Computed values

AB-type thermal ALD of IrSi (A = IrCl₃, B = SiH₄) on Si-terminated IrSi(011) (cell axes b < a < c) (doses: 10 Pa for 2 s then 100 Pa for 10 s, with 5 s purges) was studied in a mean-field microkinetic model on rev-vdW-DF2 (worse than guessing on published processes) (remark: this model missed its lab check; growth from the precursor alone may be false; some by-products' volatility is assumed; saturation is unsure, as dense layers rebuild the surface; self-limited growth, off the film's composition; growth may be false, as a reactant would probably just condense), where its net growth per cycle (GPC) of Ir at 100 °C equals 1.7 atoms/nm² and its net growth per cycle (GPC) of Si at 100 °C equals 0.00 atoms/nm².

thermal atomic layer deposition of Ir on Ir(111) using IrF₆, HI and H₂, pulsed in that order (doses: 10 Pa for 2 s then 100 Pa for 10 s then 100 Pa for 10 s, with 5 s purges) was studied in a mean-field microkinetic model on RPBE//rev-vdW-DF2 (worse than guessing on published processes) (remark: this model missed its lab check; etching; that may be false, as this functional puts deposition too far uphill; etching may be this functional's error), where its net growth per cycle (GPC) of Ir at 400 °C equals -4.3 atoms/nm².